Calculated properties

TaWGeSi3 (P4mm) by DFT (PBEsol) -> ΔH_f -0.38 eV per atom
Sc3TiGa2Co6 (Immm) by HSE06 hybrid DFT -> ΔH_f -0.23 eV per atom
MoPt2 (Fd-3m) by MS2 -> ΔH_f 0.13 eV per atom
La2Ru4ZnGe3 (P-4m2) by DFT (PBEsol) -> ΔH_f -0.48 eV per atom